Computed values

- rhombohedral B2Al5As4Bi3 (space group R3m, no. 160), external pressure of 4 GPa: GGA-PBEsol density of states within about 0.4 eV of the Fermi level 0.165 states/eV per atom
- cubic AgCr4MnSe8 (space group F-43m, no. 216), under biaxial strain of -2.4% in the (001) plane, other dimensions fixed: r²SCAN density of states within about 0.4 eV of the Fermi level 0.221 states/eV per atom, spin polarisation near the Fermi level 81.92 %, largest spin moment on one atom 4.049 μB